Calculated properties

SevenNet-l3i5 (machine-learned potential) predicts that MgCd₄O₅ in No. 82 has a volume of 16.0 Å³/atom.

DFT-PBEsol gives Y₃PdZn₂ in No. 123 a volume of 21.4 Å³/atom.

rVV10 gives VHf₂SeS₅ in No. 8 a volume of 21.7 Å³/atom.

DFT-r2SCAN gives Fe2Pt5Ni3 in P4/mmm a volume of 13.4 Å³/atom.

DFT-PBEsol gives Zr₂SeS in No. 74 a volume of 18.5 Å³/atom.

EAM (force field) gives Co₂Pd₄Ni₅ in No. 12 a volume of 12.6 Å³/atom.

PET-OMAD-S (machine-learned potential) predicts that WRhPt in No. 107 has a volume of 14.7 Å³/atom.

sX-LDA predicts that BeHgS₂ in No. 31 has a volume of 18.7 Å³/atom.

PET-MAD-S 1.6 (machine-learned potential) gives Sc₈TeSe₇ in No. 12 a volume of 21.0 Å³/atom.

DFT-PBEsol predicts that Al₃B₂N₄P in No. 44 has a volume of 9.7 Å³/atom.

DFT-PBEsol gives La₃Cu₂Zn₇ in No. 12 (remark: doubtful: it relaxed to a cell whose proportions differ from the given one's by over 8%) a volume of 18.2 Å³/atom.

DFT-PBEsol gives InGa₄AlN₆ in No. 143 a volume of 11.8 Å³/atom.